First-principles data

OFR2 gives FeCoNi2 (space group P4/mmm) (-1% biaxial strain in the (001) plane) a density of electronic states g(E) within roughly 0.2 eV on either side of the Fermi level of 0.525 states/eV per atom, an average Fermi velocity of 4.147 10⁵ m/s, a spin polarization near EF of -41.38 %, a largest local magnetic moment (spin contribution) of 2.769 μ_B, a strain energy of 2.790 meV per atom and a mean in-plane normal stress in the tension-positive convention of -3.742 GPa.

LDA gives TaMo2 (space group Cmmm, orthorhombic) a density of electronic states g(E) within roughly 0.2 eV on either side of the Fermi level of 0.507 states/eV per atom.

PBEsol gives TiRuC (space group Pmn2_1, orthorhombic) a density of electronic states g(E) within roughly 0.2 eV on either side of the Fermi level of 0.542 states/eV per atom, a Drude plasma energy ħω_p averaged over directions of 2.679 eV and a ρ0λ averaged over transport directions of 19.17 10⁻¹⁶ Ω m².

r2SCAN+SOC gives AlLa2Y (space group I-4m2, tetragonal) (remark: doubtful: the average over energy may be far from the value at the Fermi level itself, and can even change the other way) a density of electronic states g(E) within roughly 0.2 eV on either side of the Fermi level of 1.301 states/eV per atom.

rVV10 gives Hf6TeSe3 (space group Amm2, orthorhombic) (+0.5% biaxial strain in the (001) plane) a density of electronic states g(E) within roughly 0.2 eV on either side of the Fermi level of 0.388 states/eV per atom, a strain energy of 0.827 meV per atom and a mean in-plane normal stress in the tension-positive convention of 1.099 GPa.

PBEsol predicts that V2CSb (space group P6_3/mmc, hexagonal) has a density of electronic states g(E) within roughly 0.2 eV on either side of the Fermi level of 1.015 states/eV per atom, a Hill-averaged shear modulus GH of 58.25 GPa, a VRH-averaged elastic modulus E of 156.3 GPa, an elastic stiffness coefficient c11 of 251.3 GPa, an elastic stiffness coefficient c12 of 135.2 GPa and an elastic stiffness coefficient c13 of 112.5 GPa.

OFR2 gives CoMn3Ni4 (space group P4/mmm, tetragonal) (remark: not the ground state) a density of electronic states g(E) within roughly 0.2 eV on either side of the Fermi level of 1.081 states/eV per atom, a spin polarization near EF of 22.94 % and a largest local magnetic moment (spin contribution) of 1.908 μ_B.

WC predicts that Ca2La4Sn2CN (space group I4/mmm) has a density of electronic states g(E) within roughly 0.2 eV on either side of the Fermi level of 0.324 states/eV per atom.